First-principles data

r2SCAN gives NaAcTiO4 [P4/nmm, tetragonal] an electric field gradient Vzz at Na of -0.68 ×10²¹ V/m², an asymmetry parameter of the electric field gradient at Na of 0.00, a Na quadrupolar coupling magnitude of 1.72 MHz, a max. NQR freq. (Na) of 0.858 MHz, an electric field gradient Vzz at Ac of -22.6 ×10²¹ V/m² and an asymmetry parameter of the electric field gradient at Ac of 0.00.
r²SCAN+rVV10 predicts that CsTbCdSe3 [Cmcm, orthorhombic] has an electric field gradient Vzz at Cs of 5.17 ×10²¹ V/m², an asymmetry parameter of the electric field gradient at Cs of 0.17, a Cs quadrupolar coupling magnitude of 0.429 MHz, a max. NQR freq. (Cs) of 0.092 MHz, an electric field gradient Vzz at Cd of -7.12 ×10²¹ V/m² and an asymmetry parameter of the electric field gradient at Cd of 0.06.
r2SCAN gives K2CaSi4O10 [P-1, triclinic] an electric field gradient Vzz at Ca of 3.57 ×10²¹ V/m², an asymmetry parameter of the electric field gradient at Ca of 0.58, a Ca quadrupolar coupling magnitude of 3.52 MHz and a max. NQR freq. (Ca) of 0.728 MHz.
r2SCAN gives Ag2HfSn [P4/mmm, tetragonal] an electric field gradient Vzz at Ag of 4.27 ×10²¹ V/m², an asymmetry parameter of the electric field gradient at Ag of 0.25, an electric field gradient Vzz at Hf of 5.83 ×10²¹ V/m², an asymmetry parameter of the electric field gradient at Hf of 0.00, a Hf quadrupolar coupling magnitude of 475 MHz and a max. NQR freq. (Hf) of 102 MHz.
r²SCAN+U predicts that Cs2Cu3SnF12 [P2_1/c, monoclinic] has an electric field gradient Vzz at Cs of -2.66 ×10²¹ V/m², an asymmetry parameter of the electric field gradient at Cs of 0.62, a Cs quadrupolar coupling magnitude of 0.221 MHz, a max. NQR freq. (Cs) of 0.045 MHz, an electric field gradient Vzz at Sn of 2.14 ×10²¹ V/m² and an asymmetry parameter of the electric field gradient at Sn of 0.27.
r2SCAN gives La4MgAgZn2 [R-3m, rhombohedral] an electric field gradient Vzz at Mg of -0.26 ×10²¹ V/m², an asymmetry parameter of the electric field gradient at Mg of 0.00, a Mg quadrupolar coupling magnitude of 1.26 MHz, a max. NQR freq. (Mg) of 0.377 MHz, an electric field gradient Vzz at Ag of 2.97 ×10²¹ V/m² and an asymmetry parameter of the electric field gradient at Ag of 0.00.
r2SCAN predicts that Ru5AlGe4 [P4/mmm, tetragonal] has an electric field gradient Vzz at Al of 0.51 ×10²¹ V/m², an asymmetry parameter of the electric field gradient at Al of 0.00, an Al quadrupolar coupling magnitude of 1.82 MHz and a max. NQR freq. (Al) of 0.547 MHz.
r²SCAN+U+rVV10 gives titanium(III) chloride (TiCl3) [C2/m, monoclinic] an electric field gradient Vzz at Ti of 6.59 ×10²¹ V/m², an asymmetry parameter of the electric field gradient at Ti of 0.01, a Ti quadrupolar coupling magnitude of 39.3 MHz and a max. NQR freq. (Ti) of 8.43 MHz.
r2SCAN predicts that double perovskite LiSm2IrO6 has an electric field gradient Vzz at Li of 0.099 ×10²¹ V/m², an asymmetry parameter of the electric field gradient at Li of 0.86, a Li quadrupolar coupling magnitude of 0.096 MHz and a max. NQR freq. (Li) of 0.054 MHz.
r²SCAN+rVV10 predicts that Cu5SeS2 [I4/mmm, tetragonal] has an electric field gradient Vzz at Se of -5.20 ×10²¹ V/m² and an asymmetry parameter of the electric field gradient at Se of 0.00.
r2SCAN predicts that Mg3AuSn [Pmma] has an electric field gradient Vzz at Sn of 11.7 ×10²¹ V/m² and an asymmetry parameter of the electric field gradient at Sn of 0.05.
r²SCAN+U+rVV10 predicts that Tl2SrCrCl6 [P-1, triclinic] has an electric field gradient Vzz at Tl of 2.64 ×10²¹ V/m², an asymmetry parameter of the electric field gradient at Tl of 0.63, an electric field gradient Vzz at Sr of -2.36 ×10²¹ V/m², an asymmetry parameter of the electric field gradient at Sr of 0.45, a Sr quadrupolar coupling magnitude of 17.4 MHz and a max. NQR freq. (Sr) of 2.85 MHz.
r2SCAN predicts that Ti5Rh2In4 [Pbam, orthorhombic] has an electric field gradient Vzz at Rh of 8.14 ×10²¹ V/m² and an asymmetry parameter of the electric field gradient at Rh of 0.49.
r²SCAN+rVV10 predicts that K6WAs4 [P6_3mc, hexagonal] has an electric field gradient Vzz at W of 1.00 ×10²¹ V/m² and an asymmetry parameter of the electric field gradient at W of 0.00.
r²SCAN+rVV10 predicts that LiC5H3O2N4·2H2O [P1, triclinic] has an electric field gradient Vzz at Li of 0.101 ×10²¹ V/m², an asymmetry parameter of the electric field gradient at Li of 0.40, a Li quadrupolar coupling magnitude of 0.098 MHz and a max. NQR freq. (Li) of 0.050 MHz.
r2SCAN gives AuSn [P2_1/m, monoclinic] an electric field gradient Vzz at Sn of -5.66 ×10²¹ V/m² and an asymmetry parameter of the electric field gradient at Sn of 0.60.
r2SCAN predicts that YAgAu [Cmcm] has an electric field gradient Vzz at Y of 0.54 ×10²¹ V/m², an asymmetry parameter of the electric field gradient at Y of 0.57, an electric field gradient Vzz at Ag of -1.84 ×10²¹ V/m² and an asymmetry parameter of the electric field gradient at Ag of 0.51.
r2SCAN predicts that CaSn2O5 [Cmcm, orthorhombic] has an electric field gradient Vzz at Ca of 2.97 ×10²¹ V/m², an asymmetry parameter of the electric field gradient at Ca of 0.50, a Ca quadrupolar coupling magnitude of 2.93 MHz, a max. NQR freq. (Ca) of 0.611 MHz, an electric field gradient Vzz at Sn of 4.32 ×10²¹ V/m² and an asymmetry parameter of the electric field gradient at Sn of 0.89.
r²SCAN+rVV10 gives LaAuSnS [R-3m, rhombohedral] an electric field gradient Vzz at La of 2.20 ×10²¹ V/m², an asymmetry parameter of the electric field gradient at La of 0.00, a La quadrupolar coupling magnitude of 11.0 MHz, a max. NQR freq. (La) of 2.35 MHz, an electric field gradient Vzz at Sn of 5.79 ×10²¹ V/m² and an asymmetry parameter of the electric field gradient at Sn of 0.00.
r2SCAN predicts that MnNi5 [P4/mmm, tetragonal] has an electric field gradient Vzz at Mn of -2.19 ×10²¹ V/m², an asymmetry parameter of the electric field gradient at Mn of 0.00, a Mn quadrupolar coupling magnitude of 17.5 MHz and a max. NQR freq. (Mn) of 5.25 MHz.
r²SCAN+rVV10 gives Pt5RhSe12 [C2/m, monoclinic] an electric field gradient Vzz at Rh of 4.20 ×10²¹ V/m² and an asymmetry parameter of the electric field gradient at Rh of 0.02.
r²SCAN+rVV10 predicts that copper(II) tetracyanoborate (CuB2C8N8) [C2/m, monoclinic] has an electric field gradient Vzz at Cu of -18.9 ×10²¹ V/m², an asymmetry parameter of the electric field gradient at Cu of 0.02, a Cu quadrupolar coupling magnitude of 100 MHz, a max. NQR freq. (Cu) of 50.2 MHz, an electric field gradient Vzz at B of -0.21 ×10²¹ V/m² and an asymmetry parameter of the electric field gradient at B of 0.96.
r2SCAN predicts that La2Al3Ge [R-3m, rhombohedral] has an electric field gradient Vzz at La of 1.73 ×10²¹ V/m², an asymmetry parameter of the electric field gradient at La of 0.00, a La quadrupolar coupling magnitude of 8.63 MHz, a max. NQR freq. (La) of 1.85 MHz, an electric field gradient Vzz at Al of 2.20 ×10²¹ V/m² and an asymmetry parameter of the electric field gradient at Al of 0.77.
r²SCAN+rVV10 gives C7H4O2SZn [C2/c, monoclinic] an electric field gradient Vzz at Zn of 5.47 ×10²¹ V/m², an asymmetry parameter of the electric field gradient at Zn of 0.53, a Zn quadrupolar coupling magnitude of 16.1 MHz, a max. NQR freq. (Zn) of 4.61 MHz, an electric field gradient Vzz at S of 18.5 ×10²¹ V/m² and an asymmetry parameter of the electric field gradient at S of 0.46.